SrSiN2 (I-42d) by DFT-r2SCAN → electron effective mass m* 1.06 m0
ScNbO4 (C2/m) by DFT-PBEsol → electron effective mass m* 1.00 m0
Ra2SrBr6 (P-62m, #189) by DFT-r2SCAN → electron effective mass m* 0.45 m0
Rb4Pd2AsP3 (Pm) by DFT-PBEsol (remark: doubtful) → electron effective mass m* 0.66 m0
YTl2InCl6 (R3, #146) by mBEEF → electron effective mass m* 2.76 m0
BaSr2I6 (R-3m, #166) by rVV10 → electron effective mass m* 0.84 m0
AuBiS2 (R-3m, #166) by DFT-PBEsol → electron effective mass m* 0.23 m0
Ruddlesden-Popper Rb3Cd2Cl7 by vdW-DF2 → electron effective mass m* 0.41 m0
Ag2Al2SSe3 (C2) by r²SCAN+rVV10+SOC → electron effective mass m* 0.19 m0
ZnIn2GeO6 (R3, #146) by DFT (LDA) → electron effective mass m* 0.19 m0
BAl2P2As (P3m1, #156) by DFT-PBEsol (remark: doubtful) → electron effective mass m* 0.33 m0
Pb3PtS7Te (R3m, #160) by DFT-r2SCAN → electron effective mass m* 0.68 m0
SrMgHgN2 (I4mm, #107) by LAK → electron effective mass m* 0.58 m0
Sc2PbTiO6 (R3) by DFT-r2SCAN → electron effective mass m* 3.18 m0
RbLi2AsBr6 (R-3, #148) by optB88-vdW (remark: doubtful) → electron effective mass m* 1.86 m0
I4Br3F (Imm2, #44) by rVV10 → electron effective mass m* 0.45 m0